Simulation summary

Calculations on Y2Ni5C3 [P4/mbm] with DFT-r2SCAN yield a nearest-neighbour spacing d(C–C) of 1.37 Å, a shortest Ni–C distance of 1.84 Å and a shortest Y–C distance of 2.71 Å.